Formula; Space group; Case; Method; Remark; Isotropic ²⁹Si hyperfine coupling a [MHz]; Axial ²⁹Si hyperfine coupling b (A∥ = a + 2b) [MHz]
diamond cubic Si; Fd-3m; C on Si's site next to S on Si's site, charge +1, spin 1/2, about C3v symmetry, nucleus: Si with 4 Si at 2.34 to 2.41 Å, 3.75 Å from the atom with the most spin, mean of 6 alike; HSE; "sensitive to the k-mesh; the isotropic part lacks core polarization"; -10.4; -1.52